MnCo₄Ga₃ (R3̄m, rhombohedral) (-3.6% biaxial strain in the (0001) plane) was studied in HISS (remark: doubtful), where its strain energy equals 25.16 meV/atom and its half-trace of the in-plane stress tensor (compression negative) equals -9.096 GPa.
Within r2SCAN+SOC, TiW₂RuN₂ (Imm2, orthorhombic) is found to have a mean density of states in a window of roughly ±0.2 eV centred on E_F of 0.384 states/eV per atom.